{"formula": "Sn4Cd4S4Te3Se", "sg": "Fmm2", "xc": "r²SCAN", "formation energy per atom [eV per atom]": -0.42}
{"formula": "Ti₅Ni₃", "sg": "P4/mmm", "case": "Mn substitutional on Ti (14-fold site), 1 in 20", "xc": "LDA", "density of states within about 0.4 eV of the Fermi energy [states/eV per atom]": 1.099}
{"formula": "Hf3ZrMo4Si4", "sg": "Pm", "xc": "HSE06", "remark": "doubtful: it includes the strain energy of another functional's geometry", "formation energy referenced to the Pnma phases of HfMoSi and ZrMoSi [meV/atom]": 0.095}
{"formula": "L10 manganese aluminum", "case": "Cd substitutional on Al, 1 in 16", "xc": "r²SCAN+rVV10", "remark": "doubtful", "net spin magnetization integrated over the cell [μB]": 45.3}